How well do first-principles methods describe SiP2O7 (Pa-3)?

Highest zone-center phonon (calculated without LO-TO splitting). Calculations give 1381 cm⁻¹ with r2SCANh, 1368 cm⁻¹ with r2SCAN+D3, 1378 cm⁻¹ with HSE06 hybrid DFT, 1392 cm⁻¹ with HSEsol, 1310 cm⁻¹ with optB88-vdW, 1378 cm⁻¹ with PBE0, 1365 cm⁻¹ with LAK, 1362 cm⁻¹ with r2SCAN meta-GGA, 1327 cm⁻¹ with DFT (PBEsol), 1362 cm⁻¹ with r2SCAN, harmonic, 1305 cm⁻¹ with DFT (PBE), 1355 cm⁻¹ with DFT-LDA, 1313 cm⁻¹ with rev-vdW-DF2 and 1285 cm⁻¹ with RPBE. In the lab it is 1234 cm⁻¹ (cubic, polycrystal, Ag mode, Raman spectroscopy).

Density. Calculations give 2.99 g/cm³ with r2SCAN meta-GGA. Measurements give 3.232 g/cm³ (cubic high-temperature form, X-ray density, X-ray powder diffraction).

Lattice constant a. Calculations give 7.686 Å with rev-vdW-DF2, 7.69 Å with DFT (PBEsol), 7.685 Å with vdW-DF-cx, 7.66 Å with r2SCAN meta-GGA, 7.636 Å with HSEsol, 7.625 Å with r2SCAN0, 7.677 Å with vdW-DF3-opt2, 7.671 Å with HSE06 hybrid DFT, 7.719 Å with BEEF-vdW, 7.624 Å with DFT-LDA, 7.705 Å with B3LYP, 7.713 Å with rVV10, 7.692 Å with PBE+D3 and 7.67 Å with PBE0. Measurements give 7.48 Å (K6_1 type), 7.46 Å (cubic high-temperature form, X-ray powder diffraction) and 7.475 Å (cubic).